## α-cristobalite SiO$_2$(101) surface with 4.9 single silanol groups per nm², band of the Si-O stretch of OH bonded to Si (mixed with the motion of the slab's own bonds; bend of OH bonded to Si; the higher in wavenumber of 2 such; one mode per cell) at the reacting site after the step O-HfI3* + H → O-HfI2* + HI (earlier: HfI4 binds at O-H and loses I as HI), lateral cell size 1.6 nm²
r²SCAN+rVV10 results
remark: not checked against measurements; the product may have lower forms
IR intensity per cell with the field normal to the surface: 16 km/mol

## Si(001)-(2×1):H surface (termination intact outside the sites involved), band of the bend of SiH bonded to three Si (2 modes per cell) at the reacting site after the step H2O(g) → OH* + H* (at the two atoms of one dimer (bare Si and bare Ge)), lateral cell size 2.4 nm²
rev-vdW-DF2 results
remark: not checked against measurements; the product may have lower forms
IR intensity per cell with the field normal to the surface: 0.1 km/mol